Task: estimate the r²SCAN result for the S-doped (112̄4)[11̄00] symmetric tilt grain boundary in hcp Ru (at interstitial sites, 3.1 atoms nm⁻² of solute).
Answer: d_min(S-Ru) 2.25 Å, QTAIM (Bader) atomic charge of the S solute -0.61 e and dilation normal to the GB plane relative to the clean GB 0.25 Å